Computed values

Compound & Case & Functional & Remark & Segregation energy from a substitutional site in bulk NiAl (negative if bound) [eV] \\
\hline
Ti substituting for Al at the Σ5 (310)[001] symmetric tilt grain boundary in CsCl-type NiAl & substituting for Al 1.9 Å from the boundary plane, one solute atom per 0.78 nm² & DFT-r2SCAN & not checked against measurements & -0.29 \\